First-principles data

Task: estimate the r2SCAN+rVV10 result for wurtzite-derived cadmium germanium nitride.
Answer: electron density-of-states effective mass 0.16 m0, hole DOS mass 5.01 m0, closest approach in energy of the next band to the lowest conduction band in the vicinity of the CBM 2.94 eV, minimum directional electron effective mass 0.16 m0, electron effective mass in the heaviest direction 0.17 m0 and splitting between the spin-up and spin-down conduction band minima 0.00 eV

Task: estimate the DFT (r2SCAN) result for pyrochlore Ni2Hg2OF6.
Answer: E_form -1.80 eV atom⁻¹

Q: What does r2SCAN+U give for MoY3O6 (space group R-3, no. 148)?
A: The r2SCAN+U BTE phonon MFP at 50% thermal conductivity accumulation at 300 K is 109.7 nm and the Γ_4ph/Γ_total of heat-carrying phonons at 300 K (r2SCAN+U, BTE) is 2.1 %.

Q: What does DFT (r2SCAN) give for AlFeMn (space group P63/mmc, no. 194)?
A: The crystallographic density Dx is 5.71 g/cm³, the ΔE vs. competing phases is 68 meV per atom, the E_coh per atom is 3.99 eV atom⁻¹ and the DOS at the Fermi level is 0.27 per eV per atom.

Q: What does r2SCAN+rVV10 give for Sr5Si7 (space group Cmcm, no. 63) (no spin)?
A: The crystallographic density Dx is 3.53 g/cm³, the E_coh per atom is 4.11 eV atom⁻¹ and the DOS at the Fermi level is 0.484 per eV per atom.

Q: What does hybrid DFT (HSE06) give for ordered Sc0.5Al0.5N (space group Pmc21, no. 26)?
A: The largest principal value of the lattice thermal conductivity tensor at 300 K (HSE06, phonon BTE) is 61.49 W/(m K).

Task: estimate the DFT (r2SCAN) result for RhLa3Se2 (space group Immm, no. 71).
Answer: volume per atom 28.3 A^3/atom

Q: What does AMSET without the carriers' screening of phonons (r2SCAN's bands fitted to HSE06's, with spin-orbit coupling) give for half-Heusler RuTaSb?
A: The AMSET hole drift mobility at T = 600 K is 35 cm2/V·s, the peak thermoelectric power factor (PF) for holes calculated with AMSET at 600 K is 74.3 μW/(cm K²), the S (AMSET, p = 10¹⁹ cm⁻³, T = 600 K) is 482 μV K⁻¹, the dimensionless figure of merit at 600 K, optimized over hole concentration, for an assumed phonon thermal conductivity is 1.55, the AMSET hole mobility along the second-best axis at 600 K is 35 cm2/V·s and the polar optical phonon scattering rate of holes in the pure crystal at 600 K is 64.5 per ps.

Task: estimate the DFT (PBEsol) result for TiScN2(10-14) surface (space group R-3m, no. 166).
Answer: γ_surf 1.41 J/m²

Q: What does r2SCAN+rVV10 give for LiZnPS4 (space group I-4)?
A: The a-axis lattice thermal conductivity at 300 K (r2SCAN, phonon BTE) is 4.38 W/(m K), the b-axis κl at T = 300 K obtained by solving the BTE with the r²SCAN functional is 4.38 W/(m K), the c-axis phonon thermal conductivity κph at T = 300 K (Boltzmann transport equation, r²SCAN meta-GGA) is 5.74 W/(m K), the phonon mean free path at 50% cumulative lattice thermal conductivity at 300 K (BTE, r2SCAN) is 49.2 nm, the κL (avg., isotopically pure, 300 K, r2SCAN-BTE) is 4.89 W/(m K) and the 4ph scattering rate Γ_4ph normalised by the total rate for heat-carrying modes at 300 K (BTE with r2SCAN force constants) is 13.0 %.

Task: estimate the DFT (r2SCAN) result for ZnCu2SiTeS3 (space group Cm, no. 8).
Answer: electronic dielectric permittivity εel (r2SCAN meta-GGA) 7.73

Task: estimate the linear response in r2SCAN result for InSc2S (space group P63/mmc, no. 194).
Answer: λe-ph 0.34

Task: estimate the r2SCAN+rVV10 result for Cu3KTe2 (space group C2/m, no. 12).
Answer: E_form -0.38 eV atom⁻¹

Task: estimate the r2SCAN+rVV10 result for Zn2SiSe4(1 0 2) surface (space group I-4, no. 82).
Answer: γ_surf 0.69 J/m²

Task: estimate the DFT (r2SCAN) result for Pt2InGa (space group Pmmn).
Answer: magnetization M 0.00 μB/atom

Measurements on InP (F-43m) find a formation enthalpy of -85 kJ/mol (cubic).
Q: What does DFT (r2SCAN) give for zinc-blende InP (space group F-43m)?
A: The E_form is -0.38 eV atom⁻¹.